Calculated properties

r2SCAN+D3(BJ)-ATM run on Mg2HgZnTe4 in P-4m2, Ga substituting for Zn, 1 in 4 (remark: doubtful) finished: total magnetic moment per cell = 0.500 μB, maximum local spin moment = 0.133 μB